According to r2SCAN+D3(BJ), Ga3AlN3Sb in R3m (remark: doubtful) has a density of states within about 0.2 eV of the Fermi level of 0.164 states/eV per atom.

According to optB86b-vdW, intermetallic BaPdCdGa in No. 160 (+2% strain applied along the [0001] axis) has a density of states within about 0.2 eV of the Fermi level of 0.636 states/eV per atom and a mean Fermi velocity of 4.703 10⁵ m/s.

According to r2SCAN, the calcium nitride CaN2 in No. 139 (with the lattice vectors of SrN2) has a density of states within about 0.2 eV of the Fermi level of 0.508 states/eV per atom, a mean Fermi velocity of 4.843 10⁵ m/s, a Drude plasma energy (mean over directions) of 4.750 eV, a Drude plasma energy (in the basal plane) of 3.929 eV, a Drude plasma energy (along c) of 6.066 eV and a resistivity times mean free path, ρλ (mean over directions) of 11.81 10⁻¹⁶ Ω m².

According to rMS-RPBEl, intermetallic Pt3CuAl2 in No. 156 ((0001) plane strained biaxially by +3.6%, remaining dimensions unchanged) has a density of states within about 0.2 eV of the Fermi level of 0.514 states/eV per atom, an energy relative to the unstrained cell of 37.90 meV/atom and a mean in-plane stress, positive in tension of 10.78 GPa.